DFT results

Compound	Space group	System	Theory	Remark	Surface energy [J/m²]
ilmenite-type MgSnO3	R-3	(0001) surface, 18.8 Å film	SevenNet-l3i5 (machine-learned potential)	-	0.84
sinoite (disilicon dinitride oxide)	-	(010) surface, d_slab = 11.1 Å	DFT-PBEsol	doubtful: it includes the strain energy of another functional's geometry	2.14
CaI2	Pnnm	(001) surface, 6.8 Å film	SevenNet-0 (machine-learned potential)	-	0.25
trigonal GaInSb2	P3m1, No. 156	(11-20) surface, d_slab = 6.6 Å	DFT (LDA)	-	0.52
trigonal CNNbV	P3m1, No. 156	(11-20) surface, d_slab = 7.2 Å	DFT-PBEsol	-	2.91
orthorhombic CoFe	Cmmm, No. 65	(100) surface, d_slab = 4.2 Å	SevenNet-0 (machine-learned potential)	-	2.99
NiP2O6	P-31m	(11-20) surface, 9.0 Å film	LDA+U	not the ground state; doubtful: it includes the strain energy of another functional's geometry	2.09
orthorhombic NbO4Ti	Cmmm, No. 65	(010) surface, d_slab = 10.2 Å	DFT-PBE	-	0.47
PdAuSn2	P-3m1	(10-10) surface, 14.6 Å film	PET-OMAD-S (machine-learned potential)	-	0.79
monoclinic Mo5W	P2/m, No. 10	(100) surface, d_slab = 8.2 Å	MACE-MPA-0 (machine-learned potential)	-	3.28
Ba2P	R-3m	(10-11) surface, 15.6 Å film	WC	doubtful: it includes the strain energy of another functional's geometry	0.39
MgSnN2	P-6m2	(11-20) surface, 5.6 Å film	WC	-	1.17
ZrGeTe	P4/nmm	(100) surface, 7.8 Å film	SevenNet-0 (machine-learned potential)	-	1.00
tetragonal PdPt	P4/nmm, No. 129	(100) surface, d_slab = 8.2 Å	PET-OMAD-S (machine-learned potential)	-	2.05
orthorhombic Hf2N5Zr3	Immm, No. 71	(010) surface, d_slab = 9.1 Å	DFT-PBEsol	-	1.71
Ir4ZnAlB4	C2/m	(110) surface, 8.5 Å film	DFT-PBEsol	-	2.67
hexagonal MoN2Nb	P-6m2, No. 187	(11-20) surface, d_slab = 8.7 Å	DFT-r2SCAN	-	2.31
HfSnO4	Cmmm	(010) surface, 3.4 Å film	MACE-MPA-0+D3(BJ) (machine-learned potential)	-	1.87
B2NP	R3m	(11-20) surface, 5.8 Å film	PET-MAD-S 1.6 (machine-learned potential)	-	-0.03
tetragonal C2Hf5N3	I4/mmm, No. 139	(110) surface, d_slab = 9.1 Å	DFT-PBEsol	-	1.74
delta-Al3Ni2	P-3m1, No. 164	(0001) surface, d_slab = 14.8 Å	MACE-MPA-0 (machine-learned potential)	-	1.75
hexagonal CdS (cadmium monosulfide)	P6_3/mmc, No. 194	(11-20) surface, d_slab = 3.8 Å	vdW-DF-cx	doubtful: it includes the strain energy of another functional's geometry	0.38
RuNiSi2	Pmn21	(010) surface, 16.4 Å film	DFT-PBE	-	2.68
monoclinic CoNiSi4	C2/m, No. 12	(100) surface, d_slab = 12.3 Å	DFT (LDA)	doubtful: it includes the strain energy of another functional's geometry	1.64
trigonal AlB3N4	P3m1, No. 156	(11-20) surface, d_slab = 6.8 Å	DFT-PBE	-	0.82
trigonal Al2AsGaP2	P3m1, No. 156	(11-20) surface, d_slab = 7.9 Å	DFT-PBE	-	0.75
trigonal Cd2SeTe	P3m1, No. 156	(11-20) surface, d_slab = 11.3 Å	DFT-PBE	-	0.17
AlGa3As4	Cm	(010) surface, 9.9 Å film	DFT (LDA)	-	0.74
rutile hafnium(IV) oxide	-	(001) surface, d_slab = 6.4 Å	DFT (LDA)	doubtful: it includes the strain energy of another functional's geometry	1.91
TiN (titanium(III) nitride)	-	(110) surface, d_slab = 9.0 Å	DFT-PBE	-	2.60
nisbite (nickel diantimonide)	-	(010) surface, d_slab = 15.7 Å	DFT (LDA)	doubtful: it includes the strain energy of another functional's geometry	1.03
orthorhombic AlAsGaP	Pmc2_1, No. 26	(010) surface, d_slab = 13.6 Å	DFT-PBE	doubtful: it includes the strain energy of another functional's geometry	0.54